First-principles data

r2SCAN predicts that LiCu2O2 (Pnma, #62) has a magnetic moment of 0.0 μB per atom. r2SCAN predicts that Fe3Pb2 (R-3m, #166) has a magnetic moment of 1.6 μB per atom. HSE06 predicts that Na2NiSn3O8 (R3m, #160) has a magnetic moment of 0.0 μB per atom. r2SCAN+rVV10 gives Ca2GaSbS5 (Pnma, #62) a magnetic moment of 0.0 μB per atom. r2SCAN+rVV10 predicts that La8CdSn5 (I-4) has a magnetic moment of 0.0 μB per atom. r2SCANh gives TiRhSb (P4/nmm, #129) a magnetic moment of 0.0 μB per atom. r2SCAN predicts that Hf2Zr2O (P4/mmm, #123) has a magnetic moment of 0.0 μB per atom. r2SCAN predicts that Li2AgF6 (P4_2/mnm, #136) has a magnetic moment of 0.0 μB per atom. r2SCAN+rVV10 predicts that BaSn2Cl6 (C2/m, #12) has a magnetic moment of 0.0 μB per atom. r2SCAN predicts that perovskite thulium nickelate (Pnma, #62) (remark: 4f moments left out) has a magnetic moment of 0.2 μB per atom. r2SCAN gives NiCuAl (Cmcm, #63) a magnetic moment of 0.0 μB per atom. r2SCAN+U predicts that RbCoCrF6 (C2/m, #12) has a magnetic moment of 0.0 μB per atom.